PET-MAD-S 1.6 (machine-learned potential) predicts that HfTi2C3 (space group C2/m) has a lowest optical phonon frequency at Γ (imaginary shown as negative) of 126.3 cm⁻¹. PET-MAD-S 1.6 (machine-learned potential) predicts that GeSc2S2Te2 (space group I-4m2) has a lowest optical phonon frequency at Γ (imaginary shown as negative) of -133.2 cm⁻¹. Stillinger-Weber (force field) predicts that CdHg3Se4 (space group P-43m) has a lowest optical phonon frequency at Γ (imaginary shown as negative) of 66.13 cm⁻¹. PBE+D3(BJ) predicts that WMoS2Se2 (space group Cm) (-0.8% uniaxial strain along [010]) has a lowest optical phonon frequency at Γ (imaginary shown as negative) of 115.4 cm⁻¹, a relative permittivity εr (electronic contribution, averaged over directions) of 13.10 and a static refractive index n(0) averaged over directions of 3.619. r²SCAN gives HfWN2 (space group P3m1) a lowest optical phonon frequency at Γ (imaginary shown as negative) of 84.11 cm⁻¹. MACE-MPA-0 (machine-learned potential) predicts that IrMnCoSi (space group F-43m) has a lowest optical phonon frequency at Γ (imaginary shown as negative) of 170.3 cm⁻¹. MEAM (force field) gives MnNi4 (space group R-3m) a lowest optical phonon frequency at Γ (imaginary shown as negative) of 88.02 cm⁻¹. MACE-MPA-0 (machine-learned potential) predicts that RbLaPb2O6 (space group P4/mmm) has a lowest optical phonon frequency at Γ (imaginary shown as negative) of -71.54 cm⁻¹.